[hybrid DFT (HSE06)] rock-salt niobium monocarbide (space group Fm-3m), Cr atom occupying a Nb lattice site, 1 of 16 replaced (remark: doubtful): substitution energy = 2.14 eV
[DFT (r2SCAN)] IrPdGe(1 0 0) surface (space group P4/nmm), 5.8 Å thick film: work function Φ = 4.94 eV
[DFT-PBEsol] Sr2CaAu(0 0 1) surface (space group Pnma), 10.7 Å thick film: computed band-gap energy = 0.00 eV
[DFT-PBEsol] potassium hexafluoroantimonate(V) (space group Fm-3m), (0 0 1) slab, 13.6 Å thick film: computed band-gap energy = 5.26 eV